DFT results

Formula  Space group  Case  Functional  Result
calcium monophosphide (CaP)  P-62m  -  r²SCAN  magnetic moment per atom 0.00 μB/atom
CaGe  Cmcm  -  r²SCAN  atomic volume 24.6 Å3/atom
Mg2ZnS3  Cmc21  -  a learned potential, on slabs that it relaxed and DFT didn't  area-weighted surface energy of the Wulff shape (MLIP-relaxed slabs, no DFT relaxation) 0.75 J/m^2; surface area share of the dominant form in the equilibrium morphology (slabs relaxed by ML potential, not DFT) 26 %; flatness of the equilibrium crystal shape from slabs relaxed with a machine-learning potential rather than DFT 1; Wulff shape elongation (MLIP-relaxed slabs, no DFT relaxation) 1.54; ECS sphericity from MLFF-relaxed slabs without DFT relaxation 0.92
ordered Sn0.25Ge0.75  P-4m2  (110) facet  r²SCAN  surface energy σ 0.93 J/m^2
MgZr4N5  I4/m  -  PBEsol  bulk elastic modulus 246 GPa
La2N6SrTa2  I4/mmm  -  HSEsol  ΔHf -1.46 eV per atom
Co5Ga4Mn  R-3m  (11-20) facet, slab: large  RPBE  E_ads(H) from RPBE -0.64 eV; E_ads(N) from RPBE -0.48 eV; difference in energy of adsorption (H minus N) at the GGA-RPBE level -0.16 eV
BaO6W2  Cmcm  -  HSEsol  calculated density 8.12 g cm⁻³; energy relative to competing phases 54 meV atom⁻¹